When amorphous Si$_{3}$N$_{4}$ with one added Pt atom (mean over cells' lowest sites) is calculated with r2SCAN (remark: not checked against measurements; a learned potential made the glass; the guest binds to a flaw of the glass in some cells; charge or spin leaves the guest in some cells), the acceptor level (0/−) above E$_{v}$ is 2.30 eV.
We ran r2SCAN+rVV10 with HSE06 band edges + a polaron self-interaction correction on Na on Al's site in Al2SbAs (space group P-4m2) (an ordered alloy) (remark: spin-orbit coupling matters here, and is left out; may be too deep) and found that its double acceptor level (−/2−) above E$_{v}$ is 0.94 eV and its double acceptor level (−/2−) below E$_{c}$ is 0.39 eV.
We ran DD-r2SCAN on a Ge–Zr defect pair (Ge$_{\mathrm{Si}}$–Zr$_{\mathrm{Si}}$) in α-quartz silicon(IV) oxide (space group #154) (net spin 0 μB at charge 0 and 1 μB at charge -1) (remark: the same atoms are lower as another defect; the pair isn't bound at some charges) and found that its acceptor level (0/−) above E$_{v}$ is 8.68 eV and its acceptor level (0/−) below E$_{c}$ is 1.90 eV.
We ran HSE06 on Pd replacing Zr (Pd$_{\mathrm{Zr}}$) in HfZrO$_{4}$ (hafnium zirconate) (space group #2) (an ordered alloy) (remark: less sure for a partly filled d or f shell; a charge may not be stable; the host's gap may be too narrow) and found that its acceptor level (0/−) above E$_{v}$ is 2.29 eV, its acceptor level (0/−) below E$_{c}$ is 3.16 eV, its double acceptor level (−/2−) above E$_{v}$ is 2.42 eV and its double acceptor level (−/2−) below E$_{c}$ is 3.03 eV.
When Zn replacing Ga (Zn$_{\mathrm{Ga}}$) in β-gallium sesquioxide (space group #12) (on the Ga site with 4 O neighbours at a mean 1.84 Å, net spin 2 μB at charge +1 and 1 μB at charge 0, in a metastable form at charge 0) is calculated with HSE06, the donor level (+/0) above E$_{v}$ is 0.70 eV and the donor level (+/0) below E$_{c}$ is 3.51 eV.
When a B–vacancy defect pair (B$_{\mathrm{Al}}$–Va$_{\mathrm{N}}$) in AlN (aluminium nitride) (net spin 0 μB at charge +3 and 1 μB at charge +2) is calculated with r2SCAN (remark: this method missed its lab check), the triple donor level (3+/2+) above E$_{v}$ is 0.69 eV and the triple donor level (3+/2+) below E$_{c}$ is 4.21 eV.
When free-standing 2H-MoTe$_{2}$ monolayer containing Ta_Mo beside V_Te is calculated with dielectric-dependent range-separated hybrid r2SCAN (remark: a charge is only barely stable; such values missed their lab check), the donor level (+/0) above E$_{v}$ is 0.11 eV, the donor level (+/0) below E$_{c}$ is 1.80 eV and the ε(+1/0) − E$_{vac}$ is -5.29 eV.
We ran HISS on a P–C defect pair (P$_{\mathrm{C}}$–C$_{\mathrm{i}}$) in 4H-carborundum (space group #186) (on the hexagonal site of C, net spin 0 μB at charge +3 and 1 μB at charge +2, in a metastable form at charge +2) (remark: it has rearranged away from the named sites; the pair isn't bound at some charges; this method missed its lab check) and found that its triple donor level (3+/2+) above E$_{v}$ is 2.04 eV and its triple donor level (3+/2+) below E$_{c}$ is 1.64 eV.
When Pb replacing In (Pb$_{\mathrm{In}}$) in InAl$_{3}$As$_{4}$ (space group #215) (an ordered alloy) is calculated with DD-RSH-CAM (remark: spin-orbit coupling matters here, and is left out; this method missed its lab check), the donor level (+/0) above E$_{v}$ is 1.63 eV, the donor level (+/0) below E$_{c}$ is 0.62 eV, the acceptor level (0/−) above E$_{v}$ is 1.98 eV and the acceptor level (0/−) below E$_{c}$ is 0.27 eV.
We ran DD-RSH-CAM on Sn replacing P (Sn$_{\mathrm{P}}$) in GaAl$_{3}$P$_{4}$ (space group #215) (an ordered alloy) (remark: a charge may not be stable; this method missed its lab check) and found that its double donor level (2+/+) above E$_{v}$ is 0.18 eV and its double donor level (2+/+) below E$_{c}$ is 2.28 eV.
We ran rev-vdW-DF2 on a single Ti atom adsorbed on free-standing monolayer 2H-WS$_{2}$ under −2% biaxial strain (remark: the same atoms are lower as another defect; such values missed their lab check) and found that its donor level (+/0) above E$_{v}$ is 0.92 eV, its donor level (+/0) below E$_{c}$ is 0.95 eV, its ε(+1/0) − E$_{vac}$ is -4.92 eV, its acceptor level (0/−) above E$_{v}$ is 1.94 eV, its acceptor level (0/−) below E$_{c}$ is -0.06 eV and its ε(0/-1) − E$_{vac}$ is -3.91 eV.
When OH on Se's site in free-standing monolayer SnSe (puckered) is calculated with dielectric-dependent range-separated hybrid r2SCAN (remark: one charge is never the lowest in HSE06 (negative U); such values missed their lab check), the donor level (+/0) above E$_{v}$ is 1.40 eV, the donor level (+/0) below E$_{c}$ is 0.79 eV, the ε(+1/0) − E$_{vac}$ is -3.68 eV, the acceptor level (0/−) above E$_{v}$ is 1.32 eV, the acceptor level (0/−) below E$_{c}$ is 0.87 eV and the ε(0/-1) − E$_{vac}$ is -3.76 eV.
When Sn replacing Zn (Sn$_{\mathrm{Zn}}$) in MgZn$_{7}$Se$_{8}$ (space group #216) (an ordered alloy, on the 4b site with 4 Se neighbours at a mean 2.47 Å) is calculated with DD-RSH-CAM, the double donor level (2+/+) above E$_{v}$ is 1.64 eV, the double donor level (2+/+) below E$_{c}$ is 1.56 eV, the donor level (+/0) above E$_{v}$ is 1.95 eV and the donor level (+/0) below E$_{c}$ is 1.25 eV.
We ran HSE06 on Rh on Sn's site in rutile SnO2 (space group P42/mnm) (net spin 2 μB at charge +1 and 1 μB at charge 0) and found that its donor level (+/0) above E$_{v}$ is 0.93 eV and its donor level (+/0) below E$_{c}$ is 1.93 eV.
When a Mg–N defect pair (Mg$_{\mathrm{Zn}}$–N$_{\mathrm{O}}$) in InGaZnO$_{4}$ (indium gallium zinc oxide) (space group #10) (with its cations ordered, on the O site with 2 Ga + 2 Zn neighbours at a mean 2.03 Å, net spin 1 μB at charge 0 and 0 μB at charge -1) is calculated with HISS (remark: the pair isn't bound at some charges; this method missed its lab check), the acceptor level (0/−) above E$_{v}$ is 2.71 eV and the acceptor level (0/−) below E$_{c}$ is 1.33 eV.
When Ti replacing Sb (Ti$_{\mathrm{Sb}}$) in BiSbTe$_{3}$ (space group #10) (an ordered alloy) is calculated with G₀W₀@r2SCAN + r2SCAN+rVV10 relaxation energies (remark: an unsure finite-size correction; spin-orbit coupling matters here, and is left out; less sure for a partly filled d or f shell; not converged with the cell's size; not checked against measurements), the donor level (+/0) above E$_{v}$ is 0.52 eV.